Calculated properties

## TlSc(SeO4)2 in C2/m
r2SCAN meta-GGA results
DOS effective mass md* of the conduction band: 1.2 mₑ
effective density of states for electrons at T = 300 K: 3.4e+19 cm⁻³
CB1–CB2 separation: 0.99 eV
mh*: 3.7 mₑ
DOS effective mass m*_DOS (holes): 5.0 mₑ
VB effective density of states at 300 K: 2.8e+20 cm⁻³

## Rh2ZnSn2 in P4/mbm
r2SCAN meta-GGA results
ħω_p: 3.87 eV
rms band velocity at the Fermi level: 6.41 ×10⁵ m/s
product of electrical resistivity ρ and carrier mean free path λ: 22.4 ×10⁻¹⁶ Ω m²
min. plasma freq.: 3.49 eV
largest principal plasma frequency: 4.53 eV
ρλ product along the best axis: 16.5 ×10⁻¹⁶ Ω m²